Computed values

wurtzite ZnS (space group P63mc, No. 186) by RPBE+U → static dielectric constant 9 [experiment: ZnS (phase not stated): static permittivity 8.32 (298 K, component 11, clamped, at 10 kHz)]
tetragonal Li2NaKSe2 (space group P4mm, No. 99), (001) biaxial strain, ε = -2% by GGA-PBE → static dielectric constant 10
rhombohedral Li6SbBi (space group R-3m, No. 166), (0001) biaxial strain, ε = +1% by GGA-PBEsol (remark: doubtful) → static dielectric constant 24
monoclinic AlInSc4N6 (space group C2/m, No. 12), uniaxial strain ε = -2% along [001] by GGA-PBE (remark: doubtful) → static dielectric constant 50
trigonal AlBN2 (space group P3m1, No. 156), at a pressure of 8 GPa by LDA → static dielectric constant 10
anatase HfO2 by GGA-PBE → static dielectric constant 13 [experiment: HfO2 (phase not stated): static permittivity 25 (bulk value)]
Ga2PAs (space group P3m1) by GGA-PBE (remark: doubtful) → static dielectric constant 14
cubic HfSiO4 (space group F-43m, No. 216) by GGA-PBE → static dielectric constant 4 [experiment: HfSiO4 (amorphous): static permittivity 11]
GaP, (001) biaxial strain, ε = +0.8% by GGA-PBE → static dielectric constant 13 [experiment: unstrained GaP (zincblende, F-43m): static permittivity 11.1 (300 K)]
cubic Cs2SeBr6 (space group Fm-3m, No. 225), (001) biaxial strain, ε = -0.5% by GGA-PBEsol → static dielectric constant 8
hexagonal MgNaP (space group P63mc, No. 186) by LDA (remark: doubtful) → static dielectric constant 11
rhombohedral Al3InO6 (space group R3, No. 146), (0001) biaxial strain, ε = +2% by GGA-PBEsol → static dielectric constant 13